Simulation summary

CMn2 (P-3m1, no. 164) | r²SCAN | magnetic moment: 1.70 μ_B/atom
FeSn (P6/mmm, no. 191) | GGA-PBEsol | magnetic moment: 0.85 μ_B/atom
Y2FeCo3 (R-3m, no. 166) | MS2 | magnetic moment: 0.78 μ_B/atom
Ni4Cu3 (I4/mmm, no. 139), (001)-plane biaxial strain: +0.75% | HSE | magnetic moment: 0.44 μ_B/atom
PdMn (P4/mmm) | LDA | magnetic moment: 0.00 μ_B/atom
post-perovskite Mn2O3 (Cmcm) | HSE | magnetic moment: 1.60 μ_B/atom
B2 TiAu (Pm-3m, no. 221), under 7.5 GPa | r2SCAN+rVV10 (remark: doubtful) | magnetic moment: 0.55 μ_B/atom
MnNi2 (P21/m, no. 11) | GGA-PBEsol | magnetic moment: 0.00 μ_B/atom
PtNi4 (Immm, no. 71) | GGA-PBEsol | magnetic moment: 0.58 μ_B/atom
Co2Pd8Ga (C2/m, no. 12) | vdW-DF | magnetic moment: 0.49 μ_B/atom
Mn2Co3Si (P63/mmc) | SCAN | magnetic moment: 2.02 μ_B/atom
CaMnPH (P63mc, no. 186), keeping the CaCdPH lattice | HSE | magnetic moment: 1.25 μ_B/atom
Fe6PtNi2 (P-3m1) | PBEsol+SOC | magnetic moment: 1.91 μ_B/atom
Ca2MgRhO6 (R-3, no. 148) | GGA-PBEsol | magnetic moment: 0.23 μ_B/atom
Ti3Cu4 (I4/mmm, no. 139), (001)-plane biaxial strain: +1.2% | PBEsol+SOC | magnetic moment: 0.05 μ_B/atom
Ru2CoNi2Al3 (R3m, no. 160) | LDA | magnetic moment: 0.28 μ_B/atom
Co2AuSn (P4/mmm, no. 123), (100) biaxial strain, ε∥ = +2%, ε⊥ = 0 | MVS | magnetic moment: 0.70 μ_B/atom
Bi2VAlO6 (P4/mmm, no. 123) | PBEsol+SOC | magnetic moment: 0.15 μ_B/atom
LiP2VS6 (P2/c, no. 13) | HSE06+D3(BJ) (remark: not the ground state) | magnetic moment: 0.20 μ_B/atom
CrPS3 (C2/m), on the lattice of CrPSe3 | LDA | magnetic moment: 0.56 μ_B/atom
IrCo2Cu2Al (Imm2) | GGA-PBEsol | magnetic moment: 0.45 μ_B/atom
Ta2Ir5Fe (Amm2, no. 38) | GGA-PBEsol | magnetic moment: 0.08 μ_B/atom
MgV5O12 (C2, no. 5), +2% strain along [100], no Poisson relaxation | HSE12s | magnetic moment: 0.17 μ_B/atom
La2MnZnAs2S2 (P-4m2, no. 115), (100)-plane biaxial strain: -0.5% | HSE | magnetic moment: 0.00 μ_B/atom
VSe (P63/mmc, no. 194), (10-10) biaxial strain, ε∥ = +2.4%, ε⊥ = 0 | v2-sregTM (remark: not the ground state) | magnetic moment: 1.48 μ_B/atom
PdPt4Ni3 (I4/mmm), +1% biaxial strain in the (110) plane | GGA-PBEsol | magnetic moment: 0.46 μ_B/atom
FeCo4Pt6Rh (Pmm2, no. 25) | HSEsol | magnetic moment: 1.25 μ_B/atom
UCuSn (P63/mmc, no. 194), (0001)-plane biaxial strain: +2% | r²SCAN | magnetic moment: 1.02 μ_B/atom
MnIr2Ge (Fm-3m), on the lattice of ZnIr2Ge | PBEsol+SOC | magnetic moment: 1.17 μ_B/atom
NbV3Se6Te2 (P3m1, no. 156), keeping the NbZr3Se6Te2 lattice | r2SCAN+D3(BJ) | magnetic moment: 0.36 μ_B/atom
cubic perovskite AgNiF3 (Pm-3m, no. 221) | v2-sregTM | magnetic moment: 0.00 μ_B/atom
NiMn (P4/mmm, no. 123) | GGA-PBEsol | magnetic moment: 0.00 μ_B/atom